Compound, Symmetry, Functional, Result, expt.
LaCoPd4, P4/mmm, PBE, crystal density 10.06 g/cm³; decomposition energy (negative if stable) 98 meV per atom; cohesive energy (E_coh) 4.47 eV/atom; total DOS at the Fermi energy 0.64 per eV per atom, -
LiNi4O5, I4/m, r²SCAN, crystal density 6.13 g/cm³; decomposition energy (negative if stable) 29 meV per atom; cohesive energy (E_coh) 4.74 eV/atom; total DOS at the Fermi energy 0.29 per eV per atom, -
SrSnSiO5, C2/c, r²SCAN, crystal density 5.05 g/cm³; decomposition energy (negative if stable) 7 meV per atom; cohesive energy (E_coh) 5.73 eV/atom, -
Ba4AgAsTe2, I4/mmm, r²SCAN, crystal density 4.85 g/cm³; decomposition energy (negative if stable) 91 meV per atom; cohesive energy (E_coh) 3.75 eV/atom, -
Rb2PtAu2, Cmcm, r²SCAN, crystal density 8.86 g/cm³; cohesive energy (E_coh) 3.02 eV/atom; total DOS at the Fermi energy 0.23 per eV per atom, -
Li15Mg2Ge2, R-3m, PBE, crystal density 1.48 g/cm³; decomposition energy (negative if stable) 21 meV per atom; cohesive energy (E_coh) 1.98 eV/atom; total DOS at the Fermi energy 0.39 per eV per atom, -
Sr2CoGaO5, Ima2, r²SCAN, crystal density 5.39 g/cm³; decomposition energy (negative if stable) 30 meV per atom; cohesive energy (E_coh) 5.15 eV/atom; total DOS at the Fermi energy 0.18 per eV per atom, -
Sc2TiFe2Si3, Cmcm, PBE, crystal density 4.59 g/cm³; decomposition energy (negative if stable) 49 meV per atom; cohesive energy (E_coh) 5.34 eV/atom; total DOS at the Fermi energy 0.68 per eV per atom, -
beta-SiC, -, r2SCAN+rVV10, crystal density 3.23 g/cm³; decomposition energy (negative if stable) -324 meV per atom; cohesive energy (E_coh) 6.59 eV/atom, "density = 3.17 g/cm³ (β, whiskers), cohesive energy = 6.37 eV per atom (zincblende)"
HfCrC, P4/nmm, r²SCAN, crystal density 10.29 g/cm³; cohesive energy (E_coh) 6.45 eV/atom; total DOS at the Fermi energy 0.08 per eV per atom, -
KNbBr6, F-43m, r²SCAN, crystal density 3.48 g/cm³; decomposition energy (negative if stable) 11 meV per atom; cohesive energy (E_coh) 3.18 eV/atom, -
CsPO3, P21/c, r²SCAN, crystal density 3.77 g/cm³; cohesive energy (E_coh) 4.97 eV/atom, -